compound & symmetry & theory & shortest center-to-vertex distance in the Br coordination polyhedron [Å] & longest Br–neighbour distance in the first coordination sphere [Å] \\
\hline
GeClBr & C2/m & r²SCAN+rVV10 & 2.680 & 3.424 \\
WOBr3 & C2/m & r²SCAN+rVV10 & 2.416 & 2.640 \\